DFT results

Within r2SCAN+SOC, As3Ba4PRu4 in I4mm is found to have a density of states within about 0.4 eV of the Fermi energy of 0.602 states/eV per atom and an excess enthalpy over a mechanical mixture of P4/nmm BaRuP and P4/nmm BaRuAs of 0.590 meV/atom. Within PBEsol, neutral Ca_Ba in BaCaGa in P4/nmm (24-atom supercell) is found to have a density of states within about 0.4 eV of the Fermi energy of 1.221 states/eV per atom. Within PBEsol, As2Ni8Sn in P-1 is found to have a density of states within about 0.4 eV of the Fermi energy of 0.733 states/eV per atom, a Hill shear modulus of 46.54 GPa, a Hill-averaged Young's modulus of 129.0 GPa, a polycrystalline Poisson's ratio ν (Hill average) of 0.386, an aggregate compressional wave velocity V_P of 5.213 km/s and a transverse wave speed c_T in a polycrystalline solid of 2.243 km/s. Within HSE06, a thin (10-10)-oriented layer of AlFe3 (~9 Å slab cut parallel to {10-10} of the hexagonal parent structure, with Ru occupying the outermost Fe sites) (remark: doubtful) is found to have a work function of 4.50 eV. Neutral V_Ca in As3Ca2Mg5N2 in I4/mmm (24-atom simulation cell, with respect to the elemental phases) was studied in HSE06 (remark: doubtful: it includes the strain energy of another functional's geometry), where its formation energy E_f equals 5.41 eV. CaPb4S5 in I4/m was studied in r2SCAN, where its length of lattice vector a equals 9.377 Å and its c-axis lattice parameter equals 5.925 Å. Rb replacing K in KGeTe₃ in P1̄ (1 of 6 replaced) was studied in HSE06 (remark: doubtful: it includes the strain energy of another functional's geometry), where its substitution energy E_sub equals -0.07 eV. Within r2SCAN, Au6PdTi in C2/m is found to have a density of states within about 0.4 eV of the Fermi energy of 0.550 states/eV per atom. Sr substituting for Ba in BaLaTi2O6 in P4/mmm (1 in 4) was studied in r2SCAN, where its length of lattice vector a equals 3.960 Å, its c-axis lattice parameter equals 7.885 Å, its average distance from the impurity site to the 12 nearest atoms equals 2.828 Å and its relative change in volume per atom equals -0.751 %. P_S (4-fold site) in S4Sc3 in Cmmm (doped with 25% phosphorus) was studied in PBEsol, where its density of states within about 0.4 eV of the Fermi energy equals 0.260 states/eV per atom. Co_Ru in I3Ru in P63/mcm (substitution level 1/6) was studied in LDA, where its density of states within about 0.4 eV of the Fermi energy equals 0.875 states/eV per atom, its total spin moment m_s of the cell equals 0.029 μB and its maximum atom-resolved spin moment equals 0.014 μB. Neutral Ti_Pd (site 3 of 3) in Pd3Se2Te8Ti2 in P3m1 (45-atom simulation cell, with respect to the elemental phases) was studied in r2SCAN+rVV10+SOC (remark: doubtful: it includes the strain energy of another functional's geometry), where its formation energy E_f equals -1.19 eV. Sr3CaPd4P4 in Pmm2 was studied in LDA, where its calculated E_g equals 0.00 eV. Within r2SCAN, La substituting for Mg in MgCd3Zn2O6 in Pm (1 in 4) is found to have a length of lattice vector a of 5.904 Å, a lattice parameter b of 3.422 Å, a c-axis lattice parameter of 8.473 Å, an average distance from the impurity site to the 4 nearest atoms of 2.297 Å and a relative change in volume per atom of 2.556 %. Within r2SCAN, the (1 0 0) surface plane of Ga2PoSe4 in I4/m (11.3 Å slab) is found to have a mean NN distance of 2.465 Å, a film thickness t from the outermost nuclear positions of 10.41 Å and a shortest nearest-neighbor distance of 2.363 Å. Within r2SCAN, the (0 1 0) surface plane of CoNi2Pt3 in C2/m (8.0 Å slab) is found to have a net magnetization of 0.86 μB/atom. A thin (100)-oriented layer of GaSi2Y2 (ca. 8 Å thick, in the ordered crystal's own setting, outermost Y sites occupied by La) was studied in PBEsol, where its mean NN distance equals 2.659 Å, its geometric thickness (center to center of the outermost atoms) equals 6.517 Å and its substituent–host NN distance in the slab equals 2.956 Å. A (111) film of YSn3 (about 11 Å thick, with Pb for the outermost Sn) was studied in PBEsol, where its mean NN distance equals 3.141 Å, its geometric thickness (center to center of the outermost atoms) equals 8.458 Å and its substituent–host NN distance in the slab equals 3.319 Å. Within PBEsol, Au2Ga2MgSr in P-3m1 (remark: without LO-TO splitting) is found to have a top zone-centre optical mode of 227 cm-1. Within PBEsol, Pb substituting for Mg (12-fold site) in Mg2Ge in P4/nmm (1 in 16) is found to have a density of states within about 0.4 eV of the Fermi energy of 0.280 states/eV per atom. The (0 0 1) surface plane of N3Y2Zr2 in C2/m (11.1 Å slab) was studied in r2SCAN, where its surface formation energy equals 1.80 J/m². Neutral v_V in FeO4V in Imma (24-atom supercell) was studied in r2SCAN, where its total spin moment m_s of the cell equals 1 μB and its maximum atom-resolved spin moment equals 3.230 μB. The (0 0 1) surface plane of LaO4V in I41/a (14.8 Å slab) was studied in HSE06, where its electron affinity (EA) equals 3.20 eV. Within PBEsol, neutral V_Cu in Al3CuLa2 in P63/mmc (36-atom supercell) is found to have a density of states within about 0.4 eV of the Fermi energy of 0.579 states/eV per atom. Within SOGGA, a neutral Al interstitial in Y4AlCl5 in P-1 (30-atom cell) is found to have a density of states within about 0.4 eV of the Fermi energy of 0.438 states/eV per atom. Within r2SCAN, the (1 0 1) surface plane of Au2Mg3Pt in P4/mmm (9.1 Å slab) is found to have a mean NN distance of 2.706 Å, a film thickness t from the outermost nuclear positions of 7.921 Å and a shortest nearest-neighbor distance of 2.615 Å. Cu2P2U in P-3m1 was studied in LDA (remark: doubtful: it includes the strain energy of another functional's geometry), where its formation energy per atom equals -0.49 eV/atom. Neutral Sb_Ca in Ca2InPd4Sb3 in P-4m2 (30-atom simulation cell, with respect to the elemental phases) was studied in HSE06 (remark: doubtful: it includes the strain energy of another functional's geometry), where its formation energy E_f equals 2.62 eV. The (0 0 1) surface plane of CCaO3-IIIb (12.4 Å slab) was studied in HISS (remark: doubtful: it includes the strain energy of another functional's geometry), where its surface formation energy equals 0.44 J/m². In experiments on CCaO3 (R-3c), the surface energy is 0.23 J/m² (experimental). Within HSE06, neutral V_Ge in Ge2Ni5 in Cccm (28-atom simulation cell, Ni-rich chemical potentials) (remark: doubtful: it includes the strain energy of another functional's geometry) is found to have a formation energy E_f of 2.19 eV. Within r2SCAN+SOC, neutral Nb_Al (site 6 of 6) in ordered Ta0.25Nb0.75Al3 in P2/m (32-atom simulation cell, with respect to the elemental phases) (remark: doubtful: it includes the strain energy of another functional's geometry) is found to have a formation energy E_f of 1.32 eV. Within LDA, As substituting for S (site 3 of 3) in Y3MnAlS7 in P63 (1 in 14) (remark: not the ground state; doubtful: the moment doesn't fit the electron count, so bands are partly filled on this k-mesh) is found to have a total spin moment m_s of the cell of 8.501 μB and a maximum atom-resolved spin moment of 3.830 μB.